First-principles data

Ba(IO$_3$)$_2$·H$_2$O (C2/c) was studied in r²SCAN0, where its calculated energy band gap equals 6.40 eV.